First-principles data

## KCeSiSe4 [P2_1]
r²SCAN+rVV10 shifted to the HSE06 gap results
refractive index at 589 nm nearly normal to the ab plane: 2.16
index of refraction along b at a wavelength of 589 nm: 2.22
n (λ = 589 nm, E at 4° to a): 2.26

## C7H9NO2 [P-1]
r²SCAN+rVV10 shifted to the HSE06 gap results
index of refraction at 8° to the b-axis for a wavelength of 589 nm: 1.57
refractive index at 589 nm nearly normal to the ab plane: 1.87
n (λ = 589 nm, E at 24° to a): 1.88

## MgCrF4 [C2/c]
r²SCAN+U shifted to the HSE06 gap results
n (λ = 589 nm, E at 53° to a): 1.46
index of refraction along b at a wavelength of 589 nm: 1.47
refractive index at 589 nm at 31° to the c axis: 1.48

## ZnAl2VO6 [C2/c]
r²SCAN+U shifted to the HSE06 gap results
refractive index at 589 nm nearly normal to the ab plane: 1.85
index of refraction along b at a wavelength of 589 nm: 1.89
n (λ = 589 nm, E at 8° to a): 2.04

## Ba10(PO4)6S [P-3]
r²SCAN shifted to the HSE06 gap results
n(E ⊥ c) at 589 nm: 1.75
refractive index for 589 nm light polarised parallel to the c-axis: 1.76

## Sr2Co2O5 [P4/mmm]
r²SCAN+U shifted to the HSE06 gap results
n(E ⊥ c) at 589 nm: 2.41
refractive index for 589 nm light polarised parallel to the c-axis: 2.36

## Fr3TeF8 [I-42m]
r²SCAN shifted to the HSE06 gap results
n(E ⊥ c) at 589 nm: 1.55
refractive index for 589 nm light polarised parallel to the c-axis: 1.51

## RbAgI2 [Cmcm]
r²SCAN+rVV10 shifted to the HSE06 gap results
RI at 589 nm (along a): 2.05
index of refraction along b at a wavelength of 589 nm: 2.04
refractive index for 589 nm light polarised parallel to the c-axis: 2.02

## Ra2InO3Br [P4/nmm]
r²SCAN shifted to the HSE06 gap results
n(E ⊥ c) at 589 nm: 2.03
refractive index for 589 nm light polarised parallel to the c-axis: 2.02

## CsV4Se8O24Cl [I4]
r²SCAN+U shifted to the HSE06 gap results
n(E ⊥ c) at 589 nm: 1.90
refractive index for 589 nm light polarised parallel to the c-axis: 2.10

## CeZrMoO6 [P4_2nm]
r²SCAN+U shifted to the HSE06 gap results
n(E ⊥ c) at 589 nm: 2.47
refractive index for 589 nm light polarised parallel to the c-axis: 3.17

## Ba2Sn [Pnma]
r²SCAN shifted to the HSE06 gap results
RI at 589 nm (along a): 3.20
index of refraction along b at a wavelength of 589 nm: 3.12
refractive index for 589 nm light polarised parallel to the c-axis: 2.94

## LiLa2VO6 [P-1]
r²SCAN shifted to the HSE06 gap results
index of refraction at 43° to the b-axis for a wavelength of 589 nm: 1.99
n (λ = 589 nm, E at 46° to a): 2.06
refractive index at 589 nm nearly normal to the ab plane: 2.07

## Ba2MnF6 [I4/mmm]
r²SCAN+U shifted to the HSE06 gap results
n(E ⊥ c) at 589 nm: 1.58
refractive index for 589 nm light polarised parallel to the c-axis: 1.57

## C13H9N5O2 [P-1]
r²SCAN+rVV10 shifted to the HSE06 gap results
refractive index at 589 nm normal to the ac plane: 1.54
n (λ = 589 nm, E at 26° to a): 2.05
refractive index at 589 nm at 25° to the c axis: 2.39

## Y2MoSiO8 [I-4]
r²SCAN shifted to the HSE06 gap results
n(E ⊥ c) at 589 nm: 2.16
refractive index for 589 nm light polarised parallel to the c-axis: 2.04

## Mg3Si2As4 [C2/c]
r²SCAN shifted to the HSE06 gap results
n (λ = 589 nm, E at 22° to a): 4.04
index of refraction along b at a wavelength of 589 nm: 4.40
refractive index at 589 nm at 11° to the c axis: 4.49

## I2Cl [C2]
r²SCAN+rVV10 shifted to the HSE06 gap results
RI (589 nm, ⊥ bc plane): 2.14
index of refraction along b at a wavelength of 589 nm: 2.92
refractive index for 589 nm light polarised parallel to the c-axis: 3.73

## Rb3PtH5 [P4/mbm]
r²SCAN shifted to the HSE06 gap results
n(E ⊥ c) at 589 nm: 1.82
refractive index for 589 nm light polarised parallel to the c-axis: 1.83

## Tl2Ni3PdSe6 [P-3m1]
r²SCAN shifted to the HSE06 gap results
n(E ⊥ c) at 589 nm: 3.59
refractive index for 589 nm light polarised parallel to the c-axis: 3.06

## Li2YPO [P4/mmm]
r²SCAN shifted to the HSE06 gap results
n(E ⊥ c) at 589 nm: 2.68
refractive index for 589 nm light polarised parallel to the c-axis: 2.61

## BiAuS2 [Cm]
r²SCAN+rVV10 shifted to the HSE06 gap results
refractive index at 589 nm at 36° to the c axis: 3.71
index of refraction along b at a wavelength of 589 nm: 4.35
n (λ = 589 nm, E at 45° to a): 4.60

## Rb2PbNb2O7 [Imm2]
r²SCAN shifted to the HSE06 gap results
RI at 589 nm (along a): 2.14
index of refraction along b at a wavelength of 589 nm: 2.18
refractive index for 589 nm light polarised parallel to the c-axis: 2.12

## Li2Sr3Si2 [Pbcm]
r²SCAN shifted to the HSE06 gap results
RI at 589 nm (along a): 5.29
index of refraction along b at a wavelength of 589 nm: 3.94
refractive index for 589 nm light polarised parallel to the c-axis: 3.82